crystal; symmetry; method; result; lab value
CuBa2S3; No. 36; r²SCAN; "ρ 4.53 g/cm^3; signed distance to the hull of all other phases (positive above) 79 meV atom⁻¹; total density of states (TDOS) at EF 0.49 per eV per atom"; -
La2NiGa10; I4/mmm; r²SCAN; "ρ 6.98 g/cm^3; signed distance to the hull of all other phases (positive above) -10 meV atom⁻¹; atomization energy per atom 3.69 eV/atom; total density of states (TDOS) at EF 0.23 per eV per atom"; -
silver bismuth ditelluride; No. 166; r²SCAN+rVV10; "ρ 8.18 g/cm^3; signed distance to the hull of all other phases (positive above) 13 meV atom⁻¹; atomization energy per atom 2.87 eV/atom; total density of states (TDOS) at EF 0.04 per eV per atom"; AgBiTe2 (phase not stated): density 8.14 g/cm³ (X-ray density)
dicalcium stannate; No. 55; r²SCAN; "ρ 4.79 g/cm^3; atomization energy per atom 5.42 eV/atom"; -
Si2Se; Cmcm; r²SCAN+rVV10; "ρ 3.27 g/cm^3; signed distance to the hull of all other phases (positive above) 53 meV atom⁻¹; atomization energy per atom 4.31 eV/atom"; -
Ca2NaCl5; No. 63; r²SCAN; "ρ 1.92 g/cm^3; signed distance to the hull of all other phases (positive above) 31 meV atom⁻¹; atomization energy per atom 4.02 eV/atom"; -
GaCu2BO4; No. 82; r²SCAN; "ρ 5.78 g/cm^3; signed distance to the hull of all other phases (positive above) 183 meV atom⁻¹; atomization energy per atom 5.01 eV/atom"; -
dicopper tin trisulfide; No. 9; r²SCAN+rVV10; "ρ 4.80 g/cm^3; signed distance to the hull of all other phases (positive above) 21 meV atom⁻¹; atomization energy per atom 3.92 eV/atom"; density 4.708 g/cm³ (monoclinic, X-ray density)
VCuP2S6; No. 1; r²SCAN+rVV10; "ρ 3.18 g/cm^3; atomization energy per atom 4.00 eV/atom"; -
Ba2SiSe4; No. 11; r²SCAN+rVV10; "ρ 4.89 g/cm^3; signed distance to the hull of all other phases (positive above) -83 meV atom⁻¹; atomization energy per atom 4.59 eV/atom"; density 4.9 g/cm³ (monoclinic, calculated from X-ray cell)
rock-salt germanium(II) selenide; -; r²SCAN; "ρ 5.67 g/cm^3; signed distance to the hull of all other phases (positive above) 100 meV atom⁻¹; atomization energy per atom 3.34 eV/atom; total density of states (TDOS) at EF 0.00 per eV per atom"; GeSe (Pnma): density 5.6 g/cm³, cohesive energy 642 kJ/mol (heats of formation)
LuSb3O9; Cc; r²SCAN+rVV10; "ρ 6.64 g/cm^3; signed distance to the hull of all other phases (positive above) 212 meV atom⁻¹; atomization energy per atom 4.76 eV/atom"; -
NbAg3S4; No. 215; r²SCAN+rVV10; "ρ 4.21 g/cm^3; signed distance to the hull of all other phases (positive above) 41 meV atom⁻¹; atomization energy per atom 4.08 eV/atom"; -
SrMg2Pd; Cmcm; r²SCAN; "ρ 3.97 g/cm^3; signed distance to the hull of all other phases (positive above) -16 meV atom⁻¹; atomization energy per atom 2.78 eV/atom; total density of states (TDOS) at EF 0.60 per eV per atom"; -
Ba3Br4Cl2; No. 1; r²SCAN; "ρ 4.55 g/cm^3; signed distance to the hull of all other phases (positive above) 3 meV atom⁻¹; atomization energy per atom 4.26 eV/atom"; -
V3GeC2; P63/mmc; r²SCAN; "ρ 6.37 g/cm^3; signed distance to the hull of all other phases (positive above) 33 meV atom⁻¹; atomization energy per atom 6.06 eV/atom; total density of states (TDOS) at EF 0.70 per eV per atom"; -